First-principles data

Calculations on the reaction Rh(hfac)(CO)2* → Rh(CO)2* + hfac* on Rh(211) precovered with 5.6 CO per nm² (1.78 nm² cell, hfac: hexafluoroacetylacetonate) with RPBE//rev-vdW-DF2 (remark: the barrier may be too high, as the path starts above the reactants' lowest state; DFT didn't follow the whole path; the reactant is unbound in this method, so this means little) yield a barrier height from the adsorbed reactant to the transition state of 1.19 eV.
With r2SCAN+rVV10//rev-vdW-DF2, we obtain for the elementary step CH$_3$CH(CH$_3$)O* → CH$_3$CHCH$_3$* + O* at the Si/Ti-terminated (0001) surface of Ti$_5$Si$_3$ (remark: the same calculation in rev-vdW-DF2 missed its lab check; run without spin, with rev-vdW-DF2's change with spin added; the program warned about an electronic state) a barrier height from the adsorbed reactant to the transition state of 0.84 eV.
Calculations on the reaction NiCp(NO)* → Ni(NO)* + (Cp)* on Ni-terminated δ-Ni2Si(100) (axes b < a < c) precovered with 5.7 CH3 per nm² (A = 1.05 nm²) with optB88-vdW//rev-vdW-DF2 (remark: the same calculation in rev-vdW-DF2 missed its lab check on clean surfaces' barriers; the layer rearranges into a higher form than its reference, and a lower one may exist) yield a barrier height from the adsorbed reactant to the transition state of 1.57 eV and a transition-state energy relative to the gas-phase reactant of -0.16 eV.
Calculations on the reaction Al(CH3)3* → Al(CH3)2* + CH3* on Mo(110) precovered with 5.3 I per nm² (1.12 nm² cell) with RPBE//rev-vdW-DF2 (remark: getting through the layer probably has a higher barrier; DFT didn't follow the whole path; the reactant is unbound in this method, so this means little) yield a barrier height from the adsorbed reactant to the transition state of 1.29 eV.
Calculations on the reaction MoCl5* → MoCl4* + Cl* on Si-terminated Mo3Si(110) precovered with 3.0 N(CH3)2 per nm² (1.35 nm² cell) with r2SCAN+rVV10//rev-vdW-DF2 (remark: the same calculation in rev-vdW-DF2 missed its lab check on clean surfaces' barriers; the layer rearranges into a higher form than its reference, and a lower one may exist) yield a barrier height from the adsorbed reactant to the transition state of 0.26 eV, a transition-state energy relative to the gas-phase reactant of -3.20 eV and a transition-state destabilization relative to the clean surface, both energies referenced to the gas (positive = less stable) of 0.35 eV.
Calculations on the reaction Ni(CH2CHCH2)2* → Ni(CH2CHCH2)* + CH2CHCH2* on Ni/Si-terminated NiSi(111) precovered with 2.6 Si per nm² (1.16 nm² cell) with optB88-vdW//rev-vdW-DF2 (remark: the same calculation in rev-vdW-DF2 missed its lab check on clean surfaces' barriers) yield a barrier height from the adsorbed reactant to the transition state of 0.24 eV, a transition-state energy relative to the gas-phase reactant of -1.57 eV and a transition-state destabilization relative to the clean surface, both energies referenced to the gas (positive = less stable) of 1.01 eV.
Calculations on the reaction AlH3(N(CH3)3)* → AlH3* + N(CH3)3* on Al-terminated RuAl(100) precovered with 13.0 F per nm² (1.07 nm² cell) with rev-vdW-DF2 (remark: this method missed its lab check on clean surfaces' barriers; the layer rearranges into a higher form than its reference, and a lower one may exist; an adsorbed state may be short-lived; the surface itself rearranges; only an estimate, as no saddle converged) yield a barrier height from the adsorbed reactant to the transition state of 1.48 eV.
Calculations on the reaction SiH3CH3* → CH3* + SiH3* on Co/Si-terminated CoSi(100) precovered with 3.2 Me-amd per nm² (1.56 nm² cell, Me-amd: N,N'-dimethylacetamidinate) with RPBE//rev-vdW-DF2 (remark: it may split as it lands; the layer has a lower arrangement that the search missed; the reactant is unbound in this method, so this means little) yield a barrier height from the adsorbed reactant to the transition state of 1.64 eV.
Calculations on the MoSi$_2$(110) surface step SiBr$_3$CH$_3$(a) → SiBr$_2$CH$_3$(a) + Br(a) (tetragonal phase, Mo/Si-terminated) with r2SCAN+rVV10//rev-vdW-DF2 (remark: the same calculation in rev-vdW-DF2 missed its lab check; further bonds break past the saddle) yield a barrier height from the adsorbed reactant to the transition state of 0.36 eV and a transition-state energy relative to the gas-phase reactant of -1.82 eV.
Calculations on RuO$_4$(ads) → RuO$_3$(ads) + O(ads) over Cl-precovered (6.2 per nm²) Ru/Si-terminated RuSi(110) of the CsCl type (A = 0.97 nm²) with r2SCAN+rVV10//rev-vdW-DF2 (remark: the same calculation in rev-vdW-DF2 missed its lab check on clean surfaces' barriers; the surface itself rearranges; the layer rearranges into a higher form than its reference, and a lower one may exist; the saddle has no imaginary mode on a rigid slab; the search may have missed a lower arrangement of the layer) yield a barrier height from the adsorbed reactant to the transition state of 0.25 eV.
Calculations on the reaction Cu(iPr-amd)* → Cu(CH3CH(CH3)NC(CH3)NC(CH3)CH3)* + H* on Al/Cu-terminated θ-CuAl2(101) (iPr-amd: N,N'-diisopropylacetamidinate) with r2SCAN+rVV10//rev-vdW-DF2 (remark: the same calculation in rev-vdW-DF2 missed its lab check) yield a barrier height from the adsorbed reactant to the transition state of 1.49 eV and a transition-state energy relative to the gas-phase reactant of -3.65 eV.
With rev-vdW-DF2, we obtain for the elementary step SiHCl$_3$* → SiHCl$_2$* + Cl* on NbSi$_2$(10$\bar{1}$2) (Si termination) with N(CH$_3$)$_2$ pre-adsorbed at 3.9 per nm² (A = 1.53 nm²) (remark: this method missed its lab check on clean surfaces' barriers; the barrier may be too low, as DFT didn't follow the whole path) a barrier height from the adsorbed reactant to the transition state of 1.29 eV and a transition-state energy relative to the gas-phase reactant of 0.89 eV.
With optB88-vdW//rev-vdW-DF2, we obtain for scission of surface-bound CNH$_2$ into surface-bound NH$_2$ and a carbon adatom on the Co/Si termination of CoSi$_2$(110) (remark: the same calculation in rev-vdW-DF2 missed its lab check) a barrier height from the adsorbed reactant to the transition state of 1.53 eV.
With RPBE//rev-vdW-DF2, we obtain for the reaction Ni(tmeda)Cl2* → NiCl2* + tmeda* on Al/Ni-terminated NiAl(110) precovered with 3.0 CH3CH(CH2)CH3 per nm² (1.64 nm² cell, tmeda: tetramethylethylenediamine) (remark: the path may rise further; only an estimate, as no saddle converged; may be bound too weakly, as this method favours another spin; the reactant is unbound in this method, so this means little) a barrier height from the adsorbed reactant to the transition state of 1.28 eV.
With rev-vdW-DF2, we obtain for bond scission in TaI$_5$* yielding TaI$_4$* + I* on Al-terminated Al$_3$Ta(110) after adsorption of an additional 17.2 Al atoms nm⁻² (A = 1.4 nm²) (remark: this method missed its lab check on clean surfaces' barriers; the surface itself rearranges) a barrier height from the adsorbed reactant to the transition state of 0.17 eV.
With r2SCAN+rVV10//rev-vdW-DF2, we obtain for the surface reaction CH$_3$CH$_2$CH$_2$C_ads → CH$_3$CH$_2$CHC_ads + H_ads on C54-type TiSi$_2$(131) terminated by both Si and Ti atoms (axis convention a < b < c) (remark: the same calculation in rev-vdW-DF2 missed its lab check) a barrier height from the adsorbed reactant to the transition state of 0.79 eV.